Computed values

Formula, Space group, Method, Remark, Highest phonon wavenumber at q = 0 (without LO–TO splitting) [cm^-1]
KTlCdSnTe₄, "I222, #23", GGA-PBEsol, without LO-TO splitting, 185
HgPb4Se5, R-3m, MACE-MPA-0 (machine-learned potential), without LO-TO splitting, 162
Ca₂MgAg₄In₃, "P4̄m2, #115", DFT-LDA, without LO-TO splitting, 248
YRuIn₅, "P4/mmm, #123", PET-OMat-S (machine-learned potential), without LO-TO splitting, 192